According to PBE0-D3(BJ)//ωB97X-D3(BJ), the product complex of the gas-phase ligand exchange Ir(acac)(CO)2 + AlI3 → IrI(CO)2 + Al(acac)I2 (singlet; acac: acetylacetonate) (remark: not checked against measurements) has an enthalpy minus the summed enthalpies of the isolated reactants, all at 298 K of -193.5 kJ mol⁻¹. At the ωB97M-V//ωB97X-D3(BJ) level, the product complex for SiCl₃(CH₂CH₂CH₃) + Si(O)(OSiH₃)₃ → SiCl₃(CH₂CH₂CH₂) + Si(OH)(OSiH₃)₃ in the gas phase (doublet; second reactant: a molecular model of a non-bridging oxygen, which is an Si-O radical; surface modeled: silica) (remark: not checked against measurements) shows an enthalpy minus the summed enthalpies of the isolated reactants, all at 298 K of -112.4 kJ mol⁻¹. According to ωB97M-V//ωB97X-D3(BJ), the product complex of the gas-phase protolysis ScCp3 + HI → ScCp2I + CpH (singlet) (remark: not checked against measurements) has an enthalpy minus the summed enthalpies of the isolated reactants, all at 298 K of -136.3 kJ mol⁻¹. At the PW6B95-D3(BJ)//ωB97X-D3(BJ) level, the reactant complex of the gas-phase oxidative addition Ru(dmbd)(CO)2 + CH3OH → RuH(CH3O)(dmbd)(CO)2 (singlet; dmbd: 2,3-dimethylbutadiene) (remark: not checked against measurements) shows an enthalpy minus the summed enthalpies of the isolated reactants, all at 298 K of -58.9 kJ mol⁻¹. At the PBE0-D3(BJ)//ωB97X-D3(BJ) level, the product complex of the gas-phase ligand exchange HfF4 + SiH2Cl2 → HfClF3 + SiH2ClF (singlet) (remark: not checked against measurements) shows an enthalpy minus the summed enthalpies of the isolated reactants, all at 298 K of -50.6 kJ mol⁻¹. According to PBE0-D3(BJ)//ωB97X-D3(BJ), the reactant complex of the gas-phase reaction Al(CH3CH(CH3)O)(CH3)2 + Si(NH2)4 → Al(CH3)2(NH2) + Si(NH2)3(OCH(CH3)2) (singlet; second reactant: a molecular model of an amino group; surface modeled: silicon nitride) (remark: not checked against measurements) has an enthalpy minus the summed enthalpies of the isolated reactants, all at 298 K of -120.4 kJ mol⁻¹. At the PBE0-D3(BJ)//ωB97X-D3(BJ) level, the reactant complex of the gas-phase reaction Al(CH3CH(CH3)O)(CH3)2 + cyclo[CH2SiH2CH2SiH2] → Al(CH2SiH2CH2SiH2OCH(CH3)2)(CH3)2 (singlet; second reactant: a molecular model of a carbosilane ring of two Si; surface modeled: a low-k organosilicate) (remark: not checked against measurements) shows an enthalpy minus the summed enthalpies of the isolated reactants, all at 298 K of -29.4 kJ mol⁻¹. According to r²SCAN-D4//ωB97X-D3(BJ), the reactant complex (RC) for the ligand-exchange reaction SiH₃N(CH₃)₂ + BH₃ → SiH₄ + BH₂N(CH₃)₂ in the gas phase (spin-zero state) (remark: not checked against measurements) has an enthalpy minus the summed enthalpies of the isolated reactants, all at 298 K of -136.5 kJ mol⁻¹. According to r²SCAN-D4//ωB97X-D3(BJ), the post-reaction complex of the ligand exchange NbI₅ + AlH(CH₃)₂ → NbHI₄ + Al(CH₃)₂I in the gas phase (spin-zero state) (remark: not checked against measurements) has an enthalpy minus the summed enthalpies of the isolated reactants, all at 298 K of -121.4 kJ mol⁻¹. According to r²SCAN-D4//ωB97X-D3(BJ), the product complex of the gas-phase silylation Ru(C2H5)Cp(CO)2 + SiH4 → Ru(C2H5)(SiH3)(CO)2 + CpH (spin-zero state) (remark: not checked against measurements) has an enthalpy minus the summed enthalpies of the isolated reactants, all at 298 K of 55.5 kJ mol⁻¹. At the PW6B95-D3(BJ)//ωB97X-D3(BJ) level, the reactant complex of the gas-phase reaction MoO2Br2 + Si(NH2)4 → MoO(NHSi(NH2)3)(OH)Br2 (singlet; second reactant: a molecular model of an amino group; surface modeled: silicon nitride) (remark: not checked against measurements) shows an enthalpy minus the summed enthalpies of the isolated reactants, all at 298 K of -106.6 kJ mol⁻¹. According to ωB97M-V//ωB97X-D3(BJ), the product complex of the gas-phase ligand exchange AlH(CH3)2 + BCl3 → AlH(CH3)Cl + BCl2CH3 (singlet) (remark: not checked against measurements) has an enthalpy minus the summed enthalpies of the isolated reactants, all at 298 K of -209.4 kJ mol⁻¹.